Calculated properties

B3LYP-D4/C-PCM with 12 explicit outer waters gives the aqueous [Cu(C7H5O2)(H2O)5]⁺ ion (octahedral, doublet, ligand bound by 1 carboxyl O; ligand, in any protonation state: benzoate) an average bond distance between Cu and the carboxyl O of the ligand of 2.001 Å, a Cu–water bond distance (avg.) of 2.184 Å, a number of hydrogen bonds accepted from the solute by outer-shell water molecules of 9 and a hydrogen-bond number N_HB (donor: outer waters, acceptor: solute) of 5. B3LYP-D4/C-PCM with 12 explicit outer waters gives the neutral complex [Cu(C3H2O4)(H2O)3] in water (square pyramidal, doublet, ligand bound by 2 carboxyl O; ligand, in any protonation state: malonate) an average bond distance between Cu and the carboxyl O of the ligand of 1.958 Å, a Cu–water bond distance (avg.) of 2.107 Å, a number of hydrogen bonds accepted from the solute by outer-shell water molecules of 6 and a hydrogen-bond number N_HB (donor: outer waters, acceptor: solute) of 6. B3LYP-D4/C-PCM with 12 explicit outer waters gives the aqueous [Cu(C3H5O3)(H2O)4]⁺ ion (octahedral, doublet, ligand bound by 1 alcohol OH and 1 carboxyl O, protonated at coordinated alcohol O; ligand, in any protonation state: L-lactate) an average bond distance between Cu and the carboxyl O of the ligand of 1.936 Å, a mean bond length from Cu to the ligand's alcohol OH of 2.037 Å, a Cu–water bond distance (avg.) of 2.237 Å, a number of hydrogen bonds accepted from the solute by outer-shell water molecules of 8 and a hydrogen-bond number N_HB (donor: outer waters, acceptor: solute) of 4.